Formula  System  Method  Remark  Threshold recoil energy at which the Cl leaves as HCl [eV]
OH-terminated a-SiO2, reconstructed, then dosed with HCl at 2.8 nm⁻²  recoil ejection of Cl from the surface, kick along the outward normal to the Cl atom, which has no covalent bonds to the surface and lies 0.25 Å below the highest atom, 1.45 nm² cell at 0 K  r²SCAN molecular dynamics  not checked against measurements; it's an ion on the surface but leaves neutral, so this includes moving an electron; may be off, as the trajectory didn't conserve energy well; a learned potential made the glass  1.88